Simulation summary

Q: What does r2SCAN+rVV10 give for the reaction Si-C + CH3OH → Si-OCH3 + H-C of one molecule with one Si-C bond in a-SiC:H (42 at.% H, Si40C44H60) (at one 1.88 Å bond picked as typical, with the attacked Si bonded to 3 C and 1 Si, and the leaving C to 2 H and 2 Si at angles of 101°, 113° and 116° to the bond, with the molecule beside it, before it reacts) (remark: the glass is a bond-switching model)?
A: The distance between the attacked Si and the leaving C is 1.88 angstrom, the distance between the attacked Si and the O of the molecule is 5.40 angstrom, the d(O_molecule–H_transferred) is 0.97 angstrom and the internuclear distance r from the migrating H to the leaving-group C is 5.65 angstrom.